{"formula": "WSSe", "case": "neutral antisite S on the Se sublattice in a sheet, 36-atom host supercell", "xc": "LDA", "remark": "doubtful", "conduction band minimum below the vacuum level [eV]": 3.73}
{"formula": "C49 ZrSi2(001) surface", "case": "slab thickness = 9.1 Å", "xc": "PBEsol", "work function [eV]": 4.39, "experimental value": "ZrSi2 (Cmcm): work function 3.9 eV"}
{"formula": "InSb", "case": "(110) film, about 12 Å thick, with Bi for the outermost Sb", "xc": "HSE06@PBE", "computed energy gap [eV]": 0.96}
{"formula": "ZB GaAs", "xc": "PBEsol", "computed widest DOS gap near the Fermi level EF [eV]": 0.428, "computed HOMO-LUMO energy gap ΔEHL [eV]": 0.428, "experimental value": "band gap 1.35 eV (cubic)"}
{"formula": "Mg2CoRhNi4C2", "sg": "I4/mmm", "xc": "PET-OMat-S (machine-learned potential)", "K0 [GPa]": 180}
{"formula": "BaSrPI(11-20) surface", "sg": "R3m, #160", "case": "slab thickness = 6.9 Å", "xc": "HSE06@PBE", "VBM depth below vacuum [eV]": 3.46}
{"formula": "Ba3Si4", "sg": "P42/mnm, #136", "case": "Cs on the Ba site (site 2 of 3), 1/12 substitution", "xc": "r2SCAN", "unit-cell parameter a [Å]": 8.595, "c [Å]": 12.05, "mean dopant-site bond length (CN = 8) [Å]": 3.567, "change in average atomic volume [%]": 1.581}
{"formula": "B20 NiSi", "sg": "P213", "case": "(001) surface, 4.5 Å film", "xc": "PBEsol", "DOS within ~0.2 eV of EF [states/eV per atom]": 0.407}
{"formula": "NbW2S3Se3", "case": "neutral vacant W site (site 2 of 2) in a sheet, 27-atom host supercell", "xc": "r²SCAN+SOC", "DOS within ~0.4 eV of EF [states/eV per atom]": 0.414}
{"formula": "Hf2CN", "sg": "R-3m, #166", "case": "Mo on the Hf site (next to 3 C and 3 N), biaxial ε∥ = -0.5% in (0001) ({111} in cubic indices), 1/16 substitution", "xc": "PBEsol", "unit-cell parameter a [Å]": 3.206, "c [Å]": 31.39, "mean dopant-site bond length (CN = 6) [Å]": 2.270, "change in average atomic volume [%]": -0.552}
{"formula": "Hf2WTiC4", "sg": "C2/m, #12", "case": "neutral vacant W site, 32-atom host supercell", "xc": "r2SCAN", "DOS within ~0.4 eV of EF [states/eV per atom]": 0.228}
{"formula": "Hf2ZrS4Se2", "sg": "C2/m, #12", "xc": "PBE0@PBE", "computed widest DOS gap near the Fermi level EF [eV]": 2.063, "computed HOMO-LUMO energy gap ΔEHL [eV]": 2.063}